Relaxed structures from a DFT study of Mo on Si's site near the interface of amorphous SiO2 on monolayer MoS2

They can include metastable forms and reference structures, such as a clean host or a free molecule. Learned potentials proposed many of the starting structures, and made any amorphous part.

A periodic cell (H8Mo17O86S32Si40), relaxed in r2SCAN+rVV10:
183
Lattice="12.6898 0 0 0 10.9897 0 0 0 22.2049" pbc="T T T"
S 2.357 2.641 1.532
S 5.53 2.638 1.541
S 8.7 2.632 1.535
S 11.873 2.636 1.525
S 0.777 5.39 1.534
S 3.942 5.382 1.546
S 10.285 5.384 1.53
S 5.527 8.128 1.544
S 8.703 8.138 1.537
S 11.876 8.123 1.544
S 0.769 10.874 1.532
S 3.94 10.878 1.535
S 7.112 10.879 1.539
S 10.282 10.877 1.536
S 7.103 5.373 1.552
S 2.365 8.127 1.557
Mo 0.772 1.721 3.084
Mo 3.942 1.721 3.089
Mo 7.116 1.72 3.097
Mo 10.288 1.719 3.09
Mo 2.356 4.466 3.098
Mo 5.524 4.463 3.106
Mo 8.704 4.462 3.091
Mo 11.874 4.473 3.08
Mo 0.773 7.214 3.101
Mo 3.943 7.209 3.106
Mo 7.123 7.213 3.093
Mo 10.284 7.213 3.092
Mo 2.356 9.965 3.097
Mo 5.526 9.967 3.096
Mo 8.698 9.961 3.096
Mo 11.871 9.963 3.089
S 2.354 2.631 4.649
S 11.88 2.65 4.622
S 10.287 5.38 4.641
S 5.538 8.126 4.642
S 0.764 10.884 4.649
S 3.937 10.889 4.647
S 10.283 10.875 4.641
S 5.526 2.629 4.657
S 8.707 2.633 4.653
S 0.762 5.38 4.654
S 3.938 5.377 4.662
S 7.121 5.379 4.653
S 2.356 8.135 4.66
S 8.702 8.128 4.654
S 11.87 8.131 4.651
S 7.112 10.88 4.654
H 4.992 8.721 6.899
H 11.745 6.705 7.131
O 11.077 1.396 7.175
O 4.703 9.479 7.417
H 10.818 0.548 7.552
O 10.985 4 7.692
O 11.018 6.674 7.763
H 10.293 8.378 7.786
O 0.63 2.747 7.906
O 9.786 9.205 7.863
O 7.278 9.903 8.047
Si 11.688 2.593 8.064
Si 5.73 10.131 8.476
O 5.306 0.695 8.619
Si 10.856 5.308 8.648
O 3.118 2.182 8.822
Si 8.488 9.148 8.825
Si 1.569 2.384 9.191
O 8.088 7.631 9.228
O 9.379 5.354 9.293
Si 4.592 1.875 9.442
O 5.532 3.179 9.355
O 6.673 5.465 9.483
O 11.418 2.304 9.656
O 12.037 5.217 9.748
O 0.953 0.98 9.791
Si 8.085 6.157 9.858
O 5.634 9.436 9.934
Si 5.568 4.542 10.215
O 4.087 5.176 10.187
O 8.768 9.931 10.211
O 1.358 3.545 10.325
O 1.697 6.143 10.42
Si 12.176 1.14 10.493
O 11.244 10.807 10.479
O 3.796 7.701 10.609
Si 0.63 4.951 10.684
O 4.462 1.577 11.031
Si 3.204 6.264 10.977
Si 4.592 9 11.068
Si 9.756 10.769 11.139
O 9.225 1.318 11.254
O 3.497 10.17 11.297
O 8.129 6.074 11.479
O 5.878 4.354 11.798
O 12.486 1.571 12.027
O 10.588 5.996 12.049
Si 3.804 0.558 12.094
O 0.242 5.053 12.273
O 7.034 2.155 12.439
O 9.176 3.722 12.399
O 5.458 8.767 12.429
Si 8.658 2.187 12.499
Si 9.166 5.356 12.482
O 0.74 10.152 12.478
O 2.423 1.199 12.626
O 3.225 6.062 12.597
O 9.794 10.139 12.64
O 12.536 7.655 12.757
Si 0.897 0.737 12.872
Si 11.931 6.162 12.93
Si 6.073 3.32 13.01
O 4.845 0.159 13.278
Si 0.71 8.839 13.417
O 4.67 2.789 13.633
O 2.25 8.33 13.598
Si 5.809 9.874 13.571
O 7.352 10.32 13.577
O 9.074 1.348 13.844
Si 2.825 6.853 13.948
Si 8.895 10.707 13.884
O 8.908 5.806 14.011
O 6.848 3.994 14.277
O 0.555 0.93 14.43
O 11.483 5.984 14.486
O 1.627 6.122 14.784
O 4.13 6.96 14.907
O 0.098 9.327 14.854
O 2.804 3.904 15.049
O 5.488 9.237 15.013
Si 4.029 2.885 15.122
Si 10.005 6.101 15.168
O 9.394 10.08 15.267
Si 0.297 10.779 15.549
O 3.503 1.456 15.663
Si 1.835 4.911 15.839
O 9.63 7.536 15.791
Si 6.715 3.713 15.868
Si 4.773 8.077 15.875
O 5.137 3.473 16.161
O 7.519 2.364 16.312
O 0.509 4.087 16.289
O 9.922 4.971 16.33
O 11.729 0.285 16.384
Si 9.356 8.986 16.463
O 1.603 10.747 16.497
O 7.33 4.932 16.74
O 3.635 8.793 16.79
Si 2.631 0.929 16.92
O 5.865 7.465 16.917
O 7.876 9.122 17.146
O 2.517 5.477 17.205
O 9.545 1.118 17.473
Si 8.787 4.872 17.485
O 1.807 2.156 17.577
O 10.46 9.21 17.605
Si 11.128 1.001 17.682
Si 8.266 2.06 17.731
Si 0.553 3.202 17.664
O 11.849 2.441 17.895
O 3.623 0.233 17.991
Si 6.652 8.448 17.957
Si 3.916 9.635 18.152
O 8.833 3.476 18.299
O 9.034 6.089 18.482
O 5.519 9.522 18.475
H 6.716 0.665 18.613
O 7.258 1.432 18.822
Si 2.227 5.219 18.794
O 0.932 4.221 18.871
O 0.237 8.543 18.949
O 11.437 0.134 19.032
H 3.93 3.822 19.216
O 7.24 7.754 19.29
O 2.919 9.046 19.283
Mo 11.299 9.289 19.418
O 3.529 4.63 19.545
O 1.893 6.603 19.538
Si 8.658 7.069 19.703
Si 1.648 8.17 19.776
O 9.891 8.109 19.875
O 11.586 9.614 21.044
O 8.524 6.295 21.106
H 1.386 8.466 21.181
H 7.705 5.855 21.349

A periodic cell (H8Mo17O86S32Si40), relaxed in r2SCAN+rVV10:
183
Lattice="12.6898 0 0 0 10.9897 0 0 0 22.2049" pbc="T T T"
S 8.486 8.495 1.545
S 10.071 0.248 1.556
S 0.554 0.251 1.578
S 3.711 0.255 1.578
S 6.883 0.255 1.556
S 2.136 3.006 1.574
S 5.301 2.999 1.567
S 8.481 2.995 1.556
S 11.659 3.002 1.561
S 3.712 5.749 1.573
S 6.885 5.733 1.561
S 10.079 5.743 1.564
S 0.556 5.757 1.577
S 2.129 8.518 1.618
S 5.294 8.497 1.56
S 11.661 8.495 1.571
Mo 0.552 2.086 3.126
Mo 3.723 2.087 3.13
Mo 6.895 2.084 3.117
Mo 10.066 2.081 3.113
Mo 2.136 4.833 3.136
Mo 5.303 4.829 3.124
Mo 8.485 4.826 3.111
Mo 11.654 4.836 3.122
Mo 0.547 7.583 3.144
Mo 3.719 7.578 3.134
Mo 6.899 7.575 3.097
Mo 10.063 7.577 3.115
Mo 5.305 10.33 3.123
Mo 8.473 10.321 3.103
Mo 11.651 10.327 3.128
Mo 2.135 10.339 3.154
S 10.042 0.244 4.658
S 0.539 0.262 4.695
S 3.732 0.263 4.696
S 6.896 0.252 4.673
S 2.136 2.999 4.688
S 5.314 3 4.683
S 8.484 2.998 4.673
S 11.651 3.008 4.656
S 0.541 5.746 4.696
S 3.725 5.745 4.69
S 6.901 5.749 4.666
S 10.058 5.746 4.673
S 2.137 8.498 4.706
S 5.327 8.484 4.655
S 8.47 8.491 4.66
S 11.638 8.496 4.687
H 4.671 8.604 7.044
O 11.279 1.364 7.104
H 11.946 6.672 7.274
H 10.879 0.571 7.474
O 4.527 9.431 7.512
O 11.079 3.961 7.701
H 10.277 8.215 7.673
O 9.719 9.013 7.665
O 11.164 6.628 7.837
O 0.751 2.735 7.918
O 7.192 9.671 7.892
Si 11.811 2.561 8.044
Si 5.706 10.003 8.455
O 5.403 0.594 8.603
Si 10.956 5.246 8.687
Si 8.463 9.024 8.678
O 3.219 2.094 8.838
Si 1.667 2.293 9.197
O 9.469 5.301 9.305
O 8.128 7.547 9.251
Si 4.693 1.761 9.449
O 5.651 3.054 9.396
O 6.763 5.348 9.518
O 11.503 2.213 9.615
O 1.024 0.871 9.727
O 12.124 5.097 9.792
Si 8.16 6.075 9.879
O 5.702 9.323 9.926
O 8.774 9.967 9.951
O 4.178 5.025 10.21
Si 5.669 4.417 10.257
Si 12.241 1.013 10.423
O 1.442 3.409 10.372
O 1.786 6.004 10.45
O 11.285 10.696 10.36
O 3.887 7.552 10.591
Si 0.717 4.817 10.725
O 4.561 1.422 11.026
Si 3.298 6.121 10.992
Si 9.767 10.695 10.96
O 9.301 1.259 11.125
Si 4.662 8.862 11.056
O 3.555 10.024 11.273
O 8.214 6.003 11.5
O 5.976 4.248 11.847
O 12.533 1.392 11.973
Si 3.862 0.413 12.069
O 10.67 5.872 12.067
O 9.235 3.616 12.343
O 0.319 4.912 12.309
O 7.108 2.019 12.352
Si 8.731 2.078 12.399
O 5.513 8.624 12.423
O 0.844 9.995 12.446
O 9.71 9.996 12.427
Si 9.241 5.244 12.483
O 2.478 1.082 12.551
O 3.331 5.92 12.608
O 12.623 7.516 12.747
Si 0.966 0.589 12.817
Si 6.176 3.16 13.017
Si 12.01 6.032 12.951
O 4.86 0.004 13.282
Si 0.804 8.695 13.405
O 4.779 2.617 13.633
O 2.329 8.158 13.622
Si 5.819 9.721 13.588
O 7.356 10.189 13.607
O 9.148 1.204 13.717
Si 8.922 10.572 13.737
O 8.984 5.647 14.025
Si 2.896 6.676 13.969
O 6.997 3.743 14.303
O 0.649 0.8 14.376
O 11.554 5.881 14.506
O 1.698 5.905 14.767
O 0.178 9.205 14.822
O 2.934 3.713 15.049
O 4.179 6.771 14.958
O 5.455 9.076 15.015
Si 4.148 2.68 15.13
O 9.533 9.924 15.066
Si 10.074 5.973 15.181
Si 0.359 10.666 15.5
O 3.591 1.255 15.65
Si 1.929 4.696 15.824
O 9.658 7.409 15.789
Si 6.865 3.465 15.898
Si 4.807 7.902 15.917
O 5.286 3.206 16.17
O 11.742 0.161 16.271
O 0.609 3.861 16.285
Si 9.306 8.906 16.292
O 7.719 2.15 16.364
O 10.02 4.862 16.358
O 1.626 10.642 16.501
O 7.438 4.71 16.771
O 7.782 9.117 16.82
Si 2.718 0.767 16.925
O 5.945 7.321 16.938
O 3.683 8.588 16.873
O 2.629 5.254 17.178
Si 8.897 4.704 17.518
O 1.978 2.029 17.606
O 10.213 9.211 17.578
Si 11.31 0.736 17.712
O 9.715 0.916 17.678
Si 0.679 3.014 17.688
O 12.326 7.774 17.678
Si 8.439 1.882 17.814
Si 6.762 8.404 17.855
O 3.688 0.05 17.997
O 12.03 2.173 17.969
Si 3.993 9.466 18.209
O 9.006 3.316 18.331
O 9.117 5.9 18.547
O 5.612 9.392 18.475
H 6.807 0.577 18.682
Si 2.233 5.156 18.756
Mo 11.601 8.754 18.821
O 11.832 10.659 18.835
O 7.379 1.321 18.893
O 1.006 4.077 18.869
O 7.607 7.878 19.125
O 1.75 6.596 19.256
O 3.064 8.918 19.409
H 3.93 3.898 19.51
O 3.508 4.746 19.663
Si 8.88 7.027 19.662
O 10.29 7.863 19.827
O 0.4 8.691 20.005
Si 1.891 7.987 20.052
O 8.588 6.449 21.131
H 7.701 6.184 21.39
H 2.249 7.725 21.438

A periodic cell (H8Mo17O86S32Si40, charge -3, net moment 1 μB), relaxed in r2SCAN+rVV10:
183
Lattice="12.6898 0 0 0 10.9897 0 0 0 22.2049" pbc="T T T"
S 1.31 2.676 1.581
S 4.482 2.671 1.578
S 7.634 2.692 1.595
S 10.815 2.702 1.57
S 2.878 5.417 1.59
S 6.043 5.434 1.615
S 9.223 5.422 1.618
S 12.398 5.439 1.592
S 4.482 8.137 1.626
S 1.288 8.184 1.579
S 7.688 8.194 1.554
S 10.818 8.177 1.584
S 2.897 10.907 1.59
S 6.063 10.917 1.599
S 9.228 10.933 1.581
S 12.412 10.922 1.583
Mo 2.914 1.761 3.139
Mo 6.049 1.765 3.15
Mo 9.241 1.782 3.132
Mo 12.39 1.777 3.12
Mo 1.295 4.507 3.14
Mo 10.809 4.516 3.145
Mo 12.423 7.288 3.141
Mo 1.306 9.985 3.144
Mo 4.478 9.997 3.148
Mo 7.66 9.989 3.145
Mo 10.811 10.015 3.131
Mo 4.436 4.473 3.151
Mo 7.637 4.512 3.162
Mo 2.814 7.238 3.15
Mo 6.166 7.302 3.152
Mo 9.224 7.273 3.15
S 1.297 2.667 4.675
S 4.475 2.665 4.718
S 7.646 2.675 4.703
S 10.817 2.696 4.673
S 2.871 5.41 4.702
S 6.038 5.438 4.695
S 9.231 5.434 4.709
S 12.4 5.44 4.694
S 4.479 8.137 4.673
S 1.292 8.185 4.728
S 7.693 8.198 4.747
S 10.826 8.186 4.68
S 2.893 10.915 4.696
S 6.068 10.915 4.697
S 9.236 10.938 4.69
S 12.404 10.932 4.668
H 11.84 0.924 6.566
H 4.775 9.038 6.71
H 11.796 6.459 6.812
O 11.52 1.297 7.403
H 10.462 8.157 7.564
O 9.912 8.959 7.591
O 4.764 9.32 7.639
O 11.279 3.997 7.739
O 11.409 6.637 7.687
O 0.997 2.856 7.943
O 7.435 9.777 7.876
Si 12.062 2.631 8.09
Si 5.94 10.077 8.412
O 5.625 0.682 8.522
Si 11.205 5.339 8.643
Si 8.702 9.088 8.622
O 3.478 2.228 8.829
Si 1.932 2.43 9.201
O 9.747 5.447 9.337
O 8.304 7.658 9.293
Si 4.949 1.837 9.402
O 5.92 3.123 9.408
O 7.033 5.409 9.537
O 11.801 2.387 9.699
O 12.397 5.27 9.748
O 1.313 1.012 9.767
Si 8.409 6.181 9.89
O 5.959 9.514 9.94
O 9.09 10.05 9.865
O 4.436 5.088 10.243
Si 5.932 4.485 10.266
Si 12.52 1.147 10.448
O 1.722 3.568 10.361
O 11.579 10.826 10.377
O 2.071 6.153 10.459
O 4.243 7.619 10.591
Si 0.98 4.973 10.688
Si 10.037 10.798 10.891
O 4.814 1.461 10.974
Si 3.586 6.223 11.004
O 9.523 1.35 11.06
Si 4.96 8.962 11.054
O 3.8 10.065 11.32
O 8.463 6.105 11.515
O 6.241 4.325 11.859
O 0.126 1.505 12.006
Si 4.129 0.484 12.052
O 10.925 5.983 12.062
O 9.492 3.707 12.283
O 0.58 5.049 12.277
O 7.367 2.102 12.356
Si 8.993 2.166 12.35
O 5.832 8.736 12.411
O 9.963 10.091 12.355
O 2.761 1.172 12.547
Si 9.503 5.331 12.473
O 1.11 10.099 12.459
O 3.605 6.049 12.626
Si 1.248 0.69 12.835
O 0.182 7.635 12.772
Si 12.266 6.144 12.948
Si 6.444 3.244 13.033
O 5.162 0.12 13.248
Si 1.058 8.811 13.434
O 2.583 8.271 13.646
Si 6.125 9.842 13.572
O 7.658 10.312 13.603
O 9.458 1.305 13.657
O 5.042 2.723 13.655
Si 9.235 10.669 13.696
O 9.261 5.683 14.024
Si 3.177 6.8 13.996
O 7.278 3.823 14.306
O 0.957 0.907 14.392
O 11.821 5.956 14.497
O 1.995 6.019 14.798
O 0.429 9.338 14.837
O 4.472 6.914 14.965
O 5.73 9.215 14.99
O 9.901 10.025 14.988
O 3.257 3.863 15.121
Si 4.433 2.786 15.166
Si 10.34 6.069 15.182
Si 0.626 10.793 15.534
O 3.847 1.37 15.671
O 9.91 7.523 15.701
Si 7.176 3.55 15.909
Si 2.234 4.841 15.893
Si 5.115 8.047 15.924
O 5.603 3.263 16.188
O 12.034 0.36 16.281
O 0.914 3.996 16.323
Si 9.661 9.037 16.262
O 8.059 2.254 16.355
O 10.291 4.985 16.378
O 1.908 10.747 16.512
O 8.102 9.302 16.688
O 7.72 4.814 16.761
O 6.286 7.491 16.911
O 4.001 8.735 16.876
Si 2.982 0.876 16.959
O 2.911 5.425 17.237
Si 9.165 4.837 17.548
O 10.573 9.308 17.504
O 2.243 2.142 17.631
O 0.225 7.971 17.627
O 10.017 1.03 17.738
Si 0.953 3.148 17.732
Si 11.621 0.847 17.774
Si 8.744 1.993 17.833
Si 7.131 8.608 17.783
O 3.961 0.175 18.023
O 12.291 2.335 17.987
Si 4.335 9.596 18.227
O 9.276 3.44 18.343
O 5.973 9.605 18.381
O 9.359 6.035 18.555
H 7.155 0.629 18.709
Si 2.585 5.242 18.838
Mo 12.07 8.867 18.768
O 7.635 1.447 18.868
O 1.308 4.209 18.904
O 12.218 10.829 18.87
O 8.014 8.143 19.027
O 3.507 8.993 19.446
O 2.262 6.659 19.464
H 4.047 3.693 19.572
O 3.87 4.634 19.61
Si 9.247 7.242 19.628
O 10.67 7.978 19.796
O 0.852 8.78 20.119
Si 2.307 8.122 20.189
O 8.74 6.588 21.004
H 2.791 7.951 21.554
H 8.563 7.146 21.771

A periodic cell (H8Mo17O86S32Si40, charge -2, net moment 2 μB), relaxed in r2SCAN+rVV10:
183
Lattice="12.6898 0 0 0 10.9897 0 0 0 22.2049" pbc="T T T"
S 0.122 0.297 1.546
S 3.286 0.302 1.537
S 6.467 0.302 1.53
S 9.639 0.296 1.533
S 4.88 3.046 1.535
S 8.056 3.047 1.537
S 1.709 3.054 1.539
S 11.226 3.055 1.539
S 3.287 5.79 1.537
S 6.475 5.784 1.531
S 4.872 8.54 1.53
S 8.064 8.541 1.529
S 11.224 8.537 1.543
S 0.121 5.801 1.556
S 9.659 5.785 1.563
S 1.684 8.558 1.569
Mo 0.122 2.138 3.088
Mo 3.296 2.133 3.09
Mo 6.466 2.131 3.089
Mo 9.638 2.127 3.088
Mo 1.71 4.879 3.102
Mo 4.88 4.877 3.087
Mo 8.061 4.873 3.096
Mo 11.226 4.879 3.11
Mo 0.115 7.633 3.11
Mo 3.278 7.622 3.088
Mo 6.477 7.622 3.073
Mo 9.636 7.623 3.099
Mo 1.712 10.376 3.108
Mo 4.879 10.382 3.081
Mo 8.049 10.368 3.085
Mo 11.215 10.37 3.093
S 0.118 0.303 4.637
S 3.305 0.306 4.649
S 6.465 0.297 4.64
S 9.624 0.295 4.641
S 1.713 3.045 4.644
S 4.883 3.049 4.643
S 8.054 3.041 4.646
S 11.223 3.044 4.633
S 3.301 5.795 4.646
S 6.469 5.797 4.636
S 4.885 8.536 4.606
S 8.044 8.539 4.637
S 0.123 5.798 4.665
S 9.634 5.794 4.662
S 1.711 8.543 4.661
S 11.218 8.545 4.652
H 11.831 0.903 6.551
H 4.723 8.972 6.744
H 11.88 6.47 6.978
O 11.352 1.284 7.301
O 9.692 8.775 7.527
H 10.313 8.028 7.592
O 4.62 9.232 7.673
O 11.17 3.938 7.759
O 11.323 6.582 7.762
O 0.866 2.738 7.937
O 7.278 9.658 7.9
Si 11.927 2.552 8.093
Si 5.798 9.972 8.474
O 5.491 0.575 8.561
Si 8.549 8.957 8.632
Si 11.091 5.261 8.69
O 3.343 2.117 8.831
Si 1.797 2.313 9.207
O 9.62 5.375 9.341
O 8.14 7.549 9.336
Si 4.804 1.728 9.439
O 5.784 3.004 9.439
O 6.911 5.279 9.559
O 11.657 2.257 9.685
O 1.173 0.893 9.758
O 12.27 5.151 9.794
O 8.996 9.923 9.846
Si 8.273 6.07 9.925
O 5.823 9.405 9.992
Si 5.807 4.366 10.3
O 4.314 4.974 10.264
O 1.583 3.441 10.37
O 11.452 10.704 10.391
Si 12.386 1.028 10.454
O 1.945 6.026 10.476
O 4.102 7.506 10.602
Si 0.858 4.848 10.726
Si 9.91 10.665 10.909
O 4.643 1.351 11.005
Si 3.458 6.106 11.024
O 9.388 1.214 11.077
Si 4.81 8.842 11.095
O 3.652 9.948 11.35
O 8.338 5.976 11.545
O 6.117 4.202 11.889
O 12.684 1.394 12.007
Si 3.979 0.365 12.089
O 10.798 5.827 12.09
O 9.349 3.567 12.302
O 0.463 4.921 12.312
O 7.226 1.963 12.366
Si 8.852 2.025 12.37
O 9.819 9.95 12.368
Si 9.371 5.189 12.502
O 5.673 8.6 12.453
O 0.952 9.976 12.481
O 2.61 1.042 12.598
O 3.472 5.929 12.643
O 0.034 7.505 12.789
Si 1.09 0.566 12.861
Si 12.135 6.009 12.978
Si 6.313 3.107 13.055
O 5.027 10.985 13.271
Si 0.907 8.683 13.452
Si 5.978 9.712 13.606
O 7.516 10.167 13.625
O 9.315 1.16 13.675
O 4.905 2.593 13.667
O 2.433 8.144 13.661
Si 9.093 10.524 13.718
Si 3.03 6.674 14.012
O 9.128 5.541 14.052
O 7.151 3.669 14.331
O 0.767 0.781 14.413
O 11.688 5.825 14.527
O 1.849 5.885 14.807
O 0.279 9.203 14.858
O 4.323 6.788 14.983
O 5.581 9.095 15.028
O 9.75 9.882 15.018
O 3.104 3.717 15.119
Si 4.29 2.652 15.175
Si 10.206 5.932 15.209
Si 0.469 10.658 15.555
O 3.711 1.232 15.68
O 9.772 7.383 15.733
Si 7.032 3.407 15.934
Si 2.085 4.697 15.892
Si 4.961 7.917 15.946
O 5.454 3.135 16.204
O 11.881 0.199 16.328
O 0.764 3.86 16.334
Si 9.516 8.894 16.294
O 7.907 2.111 16.399
O 10.156 4.846 16.406
O 1.763 10.619 16.518
O 7.959 9.152 16.734
O 7.577 4.674 16.783
O 6.126 7.352 16.937
O 3.842 8.598 16.899
Si 2.841 0.744 16.964
O 2.778 5.274 17.234
O 2.109 2.014 17.637
Si 9.023 4.702 17.565
O 10.415 9.154 17.553
Si 0.813 3.01 17.742
O 0.077 7.84 17.679
Si 11.476 0.704 17.815
O 9.873 0.897 17.786
Si 6.969 8.464 17.811
Si 8.601 1.862 17.873
O 3.812 0.044 18.037
O 12.159 2.188 18.017
Si 4.177 9.466 18.243
O 9.132 3.313 18.378
O 5.815 9.466 18.41
O 9.201 5.91 18.569
H 6.998 0.518 18.742
Si 2.446 5.104 18.831
Mo 11.91 8.723 18.816
O 7.496 1.323 18.921
O 1.17 4.072 18.914
O 12.06 10.682 18.92
O 7.817 7.974 19.077
H 4.017 3.617 19.424
O 2.111 6.519 19.455
O 3.342 8.871 19.465
O 3.734 4.513 19.619
Si 9.084 7.108 19.652
O 10.511 7.817 19.851
Si 2.158 7.971 20.191
O 0.698 8.62 20.182
O 8.623 6.547 21.1
H 7.69 6.371 21.241
H 2.682 7.753 21.538

A periodic cell (H8Mo17O86S32Si40, net moment 2 μB), relaxed in r2SCAN+rVV10:
183
Lattice="12.6898 0 0 0 10.9897 0 0 0 22.2049" pbc="T T T"
S 2.345 2.646 1.538
S 5.515 2.643 1.546
S 8.684 2.635 1.54
S 11.859 2.639 1.53
S 0.765 5.392 1.54
S 10.27 5.386 1.537
S 5.513 8.133 1.549
S 8.687 8.14 1.544
S 0.755 10.878 1.538
S 3.925 10.884 1.54
S 7.096 10.884 1.545
S 10.268 10.879 1.542
S 3.928 5.387 1.551
S 7.088 5.377 1.557
S 2.351 8.132 1.564
S 11.862 8.127 1.552
Mo 0.757 1.725 3.082
Mo 3.926 1.727 3.088
Mo 7.099 1.724 3.095
Mo 10.272 1.721 3.087
Mo 2.341 4.471 3.096
Mo 5.506 4.467 3.104
Mo 8.687 4.464 3.089
Mo 11.859 4.476 3.077
Mo 0.758 7.216 3.099
Mo 3.927 7.213 3.104
Mo 7.107 7.215 3.09
Mo 10.266 7.214 3.089
Mo 2.34 9.971 3.095
Mo 5.507 9.974 3.094
Mo 8.681 9.965 3.093
Mo 11.855 9.967 3.087
S 2.34 2.637 4.639
S 5.512 2.635 4.648
S 8.693 2.636 4.643
S 11.866 2.653 4.609
S 0.75 5.383 4.645
S 7.105 5.383 4.644
S 10.273 5.382 4.63
S 5.524 8.131 4.632
S 8.687 8.132 4.643
S 11.855 8.133 4.641
S 0.751 10.889 4.638
S 3.924 10.894 4.637
S 7.097 10.884 4.644
S 10.268 10.879 4.628
S 3.924 5.382 4.654
S 2.343 8.139 4.651
H 4.981 8.72 6.898
H 11.743 6.7 7.121
O 11.086 1.394 7.164
O 4.701 9.49 7.405
H 10.823 0.548 7.543
O 10.987 3.998 7.685
O 11.02 6.672 7.757
H 10.292 8.373 7.779
O 0.634 2.747 7.899
O 9.785 9.2 7.856
O 7.278 9.899 8.04
Si 11.692 2.592 8.057
Si 5.73 10.13 8.47
O 5.311 0.695 8.618
Si 10.858 5.305 8.643
O 3.12 2.18 8.816
Si 8.489 9.146 8.82
Si 1.571 2.382 9.186
O 8.091 7.629 9.226
O 9.381 5.352 9.288
Si 4.594 1.874 9.439
O 5.533 3.179 9.351
O 6.676 5.463 9.48
O 11.418 2.301 9.647
O 12.039 5.213 9.742
O 0.954 0.977 9.782
Si 8.088 6.155 9.856
O 5.633 9.428 9.923
Si 5.57 4.541 10.212
O 4.09 5.176 10.184
O 8.768 9.933 10.204
O 1.359 3.542 10.32
O 1.698 6.14 10.415
Si 12.177 1.137 10.486
O 11.244 10.805 10.473
O 3.794 7.701 10.607
Si 0.631 4.948 10.68
O 4.463 1.579 11.028
Si 3.205 6.262 10.973
Si 4.593 8.999 11.063
Si 9.757 10.768 11.135
O 9.227 1.318 11.251
O 3.499 10.171 11.29
O 8.132 6.07 11.477
O 5.88 4.352 11.795
O 12.488 1.569 12.019
O 10.59 5.993 12.046
Si 3.805 0.557 12.091
O 0.243 5.05 12.269
O 7.037 2.155 12.438
O 9.178 3.72 12.399
O 5.461 8.767 12.421
Si 8.661 2.184 12.498
Si 9.168 5.353 12.482
O 0.74 10.15 12.473
O 2.423 1.196 12.623
O 3.225 6.059 12.593
O 9.794 10.136 12.635
O 12.538 7.652 12.752
Si 0.897 0.735 12.867
Si 11.932 6.159 12.928
Si 6.075 3.32 13.009
O 4.847 0.159 13.273
Si 0.71 8.837 13.413
O 4.673 2.788 13.632
O 2.251 8.328 13.592
Si 5.81 9.873 13.567
O 7.353 10.317 13.575
O 9.077 1.345 13.841
Si 2.825 6.851 13.944
Si 8.898 10.703 13.882
O 8.911 5.805 14.01
O 6.851 3.995 14.275
O 0.552 0.928 14.424
O 11.485 5.981 14.483
O 1.627 6.119 14.78
O 0.098 9.325 14.849
O 4.13 6.958 14.902
O 2.807 3.903 15.047
O 5.485 9.236 15.007
Si 4.033 2.885 15.121
Si 10.008 6.1 15.168
O 9.399 10.076 15.263
Si 0.299 10.777 15.545
O 3.509 1.455 15.662
Si 1.836 4.91 15.836
O 9.636 7.535 15.791
Si 6.719 3.714 15.866
Si 4.772 8.075 15.87
O 5.14 3.474 16.159
O 7.522 2.364 16.307
O 0.511 4.085 16.285
O 9.925 4.969 16.329
O 11.735 0.282 16.385
Si 9.361 8.984 16.464
O 1.609 10.744 16.486
O 7.334 4.932 16.739
O 3.635 8.79 16.787
Si 2.633 0.927 16.916
O 5.865 7.462 16.911
O 7.876 9.119 17.14
O 2.518 5.478 17.201
O 9.549 1.116 17.467
Si 8.791 4.869 17.485
O 1.807 2.152 17.572
O 10.459 9.212 17.608
Si 11.131 0.997 17.684
Si 8.27 2.056 17.726
Si 0.554 3.2 17.66
O 11.85 2.441 17.891
O 3.623 0.229 17.99
Si 6.654 8.445 17.951
Si 3.918 9.632 18.15
O 8.834 3.472 18.297
O 9.038 6.083 18.486
O 5.522 9.52 18.469
H 6.723 0.657 18.606
O 7.26 1.427 18.815
Si 2.229 5.219 18.791
O 0.935 4.218 18.867
O 11.438 0.138 19.036
O 0.243 8.549 18.957
H 3.942 3.831 19.192
O 7.239 7.748 19.283
O 2.926 9.04 19.284
Mo 11.299 9.29 19.427
O 3.533 4.627 19.538
O 1.895 6.601 19.538
Si 8.658 7.068 19.702
Si 1.651 8.168 19.776
O 9.884 8.111 19.882
O 8.513 6.297 21.108
O 11.589 9.611 21.056
H 1.399 8.459 21.186
H 7.699 5.834 21.325
